We ran r2SCAN+rVV10//rev-vdW-DF2 on c-[C(CC)CCCCHCH]* → CCHCHC(CC)CC* on Ru(10-11) (remark: the same calculation in rev-vdW-DF2 missed its lab check) and found that its barrier height from the adsorbed reactant to the transition state is 0.82 eV.